## a Si dangling bond (backed by two C and one N) near the interface of nitrided SiO2 on 4H-SiC(11-20), 0.6 Å into the 4H-SiC from interface 2, total charge 0, reaction: Si-H + H2O → Si-OH + H2
r²SCAN+rVV10 results
remark: one path at one site in one model; an end point may not be fully relaxed; not checked against measurements
energy of the initial state relative to the neutral passivated site alone and H2O in the gas: 0.93 eV
energy of the transition state relative to the neutral passivated site alone and H2O in the gas: 1.43 eV
energy of the final state relative to the neutral passivated site alone and H2O in the gas: -1.07 eV

## Si dangling bond with mixed Ge/O/Si backbonding near the interface of a HfO$_{2}$/SiO$_{2}$ stack on Si$_{0.75}$Ge$_{0.25}$(001) pseudomorphic to Si, 0.6 Å into the Si0.75Ge0.25 from interface 1, the upper (001) face of Si0.75Ge0.25 against SiO2, total charge 0, reaction: Si-F + H2O → Si-OH + HF
r²SCAN+rVV10 results
remark: one path at one site in one model; not checked against measurements
energy of the initial state relative to the neutral passivated site alone and H2O in the gas: -1.85 eV
energy of the final state relative to the neutral passivated site alone and H2O in the gas: 0.01 eV